1. α-PbO2-structured TiO2 with 1 Zn replacing Ti and 1 vacant O site for every 16 formula units, stress-free P1 structure, lowest-energy arrangement identified: r2SCAN+rVV10 (remark: not checked against measurements; the α-PbO2-type cell's phonons weren't tested) shortest cell length 4.537 angstrom, intermediate lattice parameter 4.910 angstrom, longest lattice parameter 5.503 angstrom, unit-cell volume per formula unit (V/Z) 30.64 Å3, largest deviation of an atom from its ideal position 0.30 angstrom
2. gas-phase electron-impact dissociative ionization GeBrI + e⁻ → Br⁺ + GeI + 2e⁻: PBE0-D3(BJ)//ωB97X-D3(BJ) (remark: not checked against measurements) thermochemical onset at 0 K 15.14 eV
3. gas-phase DEA pathway of C7F8 with C6F5⁻ as the ionic fragment and CF3 as the neutral fragment, parent molecule: octafluorotoluene: ωB97M-V//ωB97X-D3(BJ) (remark: not checked against measurements) thermochemical onset at 0 K 1.48 eV
4. gas-phase reaction Ta(OH)3 → Ta(OH)2 + OH: CCSD(T)//PBE0-D3(BJ) (remark: not checked against measurements; a ground state's spin is unsure) bond dissociation enthalpy at 298 K 517.5 kJ/mol
5. ferroelectric LiTaO3 in No. 161, germanium incorporated on the tantalum sublattice: r2SCAN with HSE06 band edges (remark: a charge may not be stable; this method missed its lab check on levels) zero-phonon line (ZPL) for electron capture at q = 0 4.35 eV, relaxation energy E_rel (electron capture, initial charge 0) 1.09 eV, mean energy of the phonons coupled to electron capture by a center of charge 0 60 meV, lower-bound estimate of the Huang–Rhys parameter S for electron trapping in charge state 0 18.1, classical NMP barrier (e⁻ capture, initial charge state 0) 2.44 eV, emission FWHM at 300 K for electron capture in charge state 0 0.66 eV
6. In-Ga-Zn oxide (amorphous, 1:1:2 metal atomic ratio), In atom (bonded to 5 O and 1 H; to 6 O without the defect; 2.28 Å from the defect) at an O vacancy holding one H (charge +1; as H on metal; the missing O was bonded to 1 In, 1 Ga and 2 Zn; nearest metals Zn at 1.9 Å, Zn at 1.9 Å, In at 2.3 Å, Ga at 2.9 Å and Ga at 3.6 Å): LAK on r2SCAN geometries (remark: such values missed their lab check, which had only other elements; a learned potential made the glass) indium-115 quadrupolar coupling C_Q -382 MHz
7. amorphous In2O3 (a-In2O3), In atom (bonded to 6 O; 2.67 Å from the defect) at interstitial H (charge -1; as a hydroxyl; nearest metals In at 2.6 Å, In at 2.7 Å, In at 3.0 Å, In at 3.1 Å and In at 3.2 Å): HSE06 on r2SCAN geometries (remark: such values missed their lab check, which had only other elements; a learned potential made the glass; it may ionize in a larger cell; metals trap two of the electrons, and in HSE06 such forms are almost never as stable as charge +1; includes a lasting rearrangement of the glass) indium-115 quadrupolar coupling C_Q -158 MHz
8. Ag in Fm-3m, P on Ag's site at the top of the slip by 1/6[11-2] on (111): r2SCAN Bader charge on P at the site closest to the fault plane -0.49 e, nearest-neighbor distance of P on the site nearest the fault plane 2.806 angstrom, Bader charge of P far from the fault -0.49 e, shortest interatomic distance to P at a site far from the fault 2.892 angstrom, ΔV_rel at a site remote from the fault plane -1.2 Å3
9. the reaction cyclo[CCCH2CHCCCHCH]* → cyclo[CCCHCHCCCHCH]* + H* on Al/Ir-terminated IrAl(110): RPBE//rev-vdW-DF2 (remark: not checked against measurements) surface reaction energy ΔE, each adsorbate in its own cell -0.04 eV
10. a-SiO2 (4.1 OH/nm²), Mo(CO)6 adsorbed on a full inhibitor layer of butanoic acid (bound by nPrCOOH + OH* → C4H7O2* + H2O; 3.4 per nm²), less one molecule per cell,, cell footprint 1.45 nm²: transition-state theory on ωB97M-V//r2SCAN+rVV10 (remark: not checked against measurements; one patch of a glass that a learned potential made; the slab has a lower form; with estimated vibrations) E_a(molecular desorption, 250 °C) in the Arrhenius rate law 0.62 eV, log10 of the rate coefficient for molecular desorption in s⁻¹ at 150 °C 9.0, log10 of the rate coefficient for molecular desorption in s⁻¹ at 250 °C 10.5, log10 of the rate coefficient for molecular desorption in s⁻¹ at 350 °C 11.4
11. Cu(110) surface carrying 16.7 adsorbed sulfur atoms per nm², with no termination before adsorption, simulation cell with a 0.72 nm² cross-section parallel to the surface: r2SCAN+rVV10 (remark: a rebuilt layer, which a real surface needn't reach) back bonds broken per computational cell 54
12. Si-terminated hexagonal MoSi2(10-11) with adsorbed C2H2: rev-vdW-DF2 zero-point energy change on adsorption (ΔZPE) 0.12 eV, net adsorbate charge (Bader partitioning of the electron density) -1.59 e, change in work function due to adsorption of one adsorbate per 1.07 nm² -0.27 eV, largest harmonic frequency of the adsorbed species 3029 cm^-1
13. Mo(110), with half a layer of O in threefold hollows (2×1), surface Mo atom (bonded to H, O and 10 Mo; 1.1 Å below the adsorbate-free surface's top heavy atom; one of 2 alike) beside intact adsorbed trisilylamine, coverage 0.89 per nm²: PBEsol ΔSCF on r2SCAN+rVV10 geometries (remark: its lab check passed, but had no case like this; at best metastable, as a reacted form is lower) Mo 3d5/2 binding energy (referenced to the Fermi level, calibrated to one measured line) 227.99 eV, Mo 3d5/2 chemical shift referenced to the substrate's own Mo 3d5/2 line 0.09 eV
14. β-phase Si3N4 (0001) surface with areal densities of 6.0 NH2/nm² and 6.0 NH/nm², band of the free N-H stretch of hydrogen-bonded NH2 bonded to Hf and Si (one mode per cell) at the reacting site after the step N-HfCl3* + NH3 → N-HfCl2(NH2)* + HCl (earlier: HfCl4 binds at N-H and loses Cl as HCl), cell covering 1.5 square nanometres: r2SCAN+rVV10 (remark: such values missed their lab check in r2SCAN+rVV10; the product may have lower forms) harm. freq. 3448 cm^-1, harmonic band position after H → D exchange 2524 cm^-1
15. Si-O bond breaking by H2F3⁻(aq) in SiO2 modeled as a Si(OH)F2-OSiH3 cluster, 3 additional explicit water molecules, 1 M etchant, associative mechanism: ωB97M-V/C-PCM//B3LYP-D4 (remark: this method missed its lab check; the change with temperature is unreliable) log10 of the reaction rate per bond in 1/s from the Eyring equation at 80 °C with 1 M etchant 6.6
16. In-Ga-Zn oxide (amorphous, 3:1:2 metal atomic ratio), Zn atom (bonded to 4 O; 3.21 Å from the defect) at an O vacancy holding one H (charge +1; as H on metal; the missing O was bonded to 2 In and 1 Ga; nearest metals Ga at 1.8 Å, In at 2.2 Å, In at 2.4 Å, Ga at 3.4 Å and Zn at 3.5 Å): HSE06 on r2SCAN geometries (remark: such values missed their lab check; a learned potential made the glass) nuclear quadrupole coupling constant C_Q of ⁶⁷Zn 24.0 MHz
17. fluorinated β-Ga2O3 (010) surface with an F coverage of 11.6 nm⁻², reaction Ga* + 3 F* + DME(g) → Ga vacancy + GaF3(DME)(g) (DME = 1,2-dimethoxyethane) at a top Ga atom (originally bonded to 3 F and 2 O), simulation cell with a 1.37 nm² cross-section parallel to the surface: RPBE//r2SCAN+rVV10 (remark: not checked against measurements; the surface is metastable, as it has a lower form) net reaction energy per atom removed 1.53 eV
18. (110) MgF2, ligand transfer F* + SiCl2(CH3)2 → Cl* + SiFCl(CH3)2, which hands Cl to a top Mg atom (originally bonded to 5 F), simulation cell with a 1.58 nm² cross-section parallel to the surface: transition-state theory on HSE06-D3(BJ)//r2SCAN+rVV10 (remark: r2SCAN+rVV10 missed its lab check on barriers) log10 r (r in s⁻¹ per free site) from the gas phase at 1 Torr, 250 °C 1.3, log10 r (r in s⁻¹ per free site) from the gas phase at 1 Torr, 350 °C 1.1, lg(k/s⁻¹) at 150 °C, reactant already adsorbed 0.9, lg(k/s⁻¹) at 250 °C, reactant already adsorbed 3.0, lg(k/s⁻¹) at 350 °C, reactant already adsorbed 4.4
19. Si, substitutional antimony neighboring a fluorine interstitial, ground-state configuration in each charge state: HSE06 formation energy change ΔE_form of the defect in charge state 0 for a -1.5% hydrostatic change in cell volume 176 meV, formation energy change ΔE_form of the defect in charge state 0 for a +1.5% hydrostatic change in cell volume -170 meV, E_f(ε) − E_f(0) for charge state q = 0, biaxial strain ε = -2% in the (001) plane, most favorable orientation 297 meV, E_f(ε) − E_f(0) for charge state q = 0, biaxial strain ε = +2% in the (001) plane, most favorable orientation -283 meV, ΔE_form (-1% strain, uniaxial stress ∥ [110], q = 0, most stable orientation) 66 meV, ΔE_form (+1% strain, uniaxial stress ∥ [110], q = 0, most stable orientation) -70 meV
20. In-Ga-Zn oxide (amorphous, 2:1:1 metal atomic ratio), metal atom (of those within 4 Å) whose 1s level changes most at an O vacancy (charge +2): HSE06 ΔSCF on r2SCAN geometries (remark: not checked against measurements; a learned potential made the glass; without the cell's charged background, about 0.2 eV higher per unit of positive charge; some sites include a lasting rearrangement of the glass) average Ga 2p binding energy shift for 4 sites occupied by Ga, with respect to the Ga average in the defect-free film 0.45 eV, minimum Ga 2p core-level binding-energy shift over 4 Ga sites (relative to the Ga mean in the defect-free film) -0.15 eV, shift in Ga 2p core-electron binding energy (ΔCEBE) from the Ga average of the film without defects, maximum of 4 gallium sites 0.98 eV, average In 3d binding energy shift for 13 sites occupied by In, with respect to the In average in the defect-free film 0.49 eV, minimum In 3d core-level binding-energy shift over 13 In sites (relative to the In mean in the defect-free film) -0.80 eV, shift in In 3d core-electron binding energy (ΔCEBE) from the In average of the film without defects, maximum of 13 indium sites 0.92 eV
21. hexagonal La2O3 in No. 164, nickel interstitial: HSE06 (remark: a lower state may be missing; a further charge may be stable; this method missed its lab check) lower limit of the stable charge states -2 e
22. *Ta(NH3)F3 → *Ta(NH2)(HF)F2 on ε-TaN(10-11) (N-terminated): RPBE//rev-vdW-DF2 (remark: the saddle has no imaginary mode on a rigid slab; a lower path, on which other bonds change too, may exist) activation energy (E_a) relative to the adsorbed reactant state 2.01 eV
23. In-Ga-Zn oxide (amorphous, 2:1:2 metal atomic ratio), O atom (bonded to 1 In and 3 Zn at 1.94 to 2.32 Å), no defects, quench #3: r2SCAN with semicore states (remark: such values missed their lab check; a learned potential made the glass) ¹⁷O NMR quadrupolar coupling parameter C_Q -4.06 MHz
24. clean Ir(111), C atom (bonded to O and W, and to Ir of the surface; one of 2 alike) of intact adsorbed W(CO)6, at a coverage of 0.98/nm²: r2SCAN ΔSCF on r2SCAN+rVV10 geometries (remark: its lab check passed, but had no case like this; at best metastable, as a reacted form is lower) C 1s binding energy (referenced to the Fermi level, calibrated to one measured line) 285.43 eV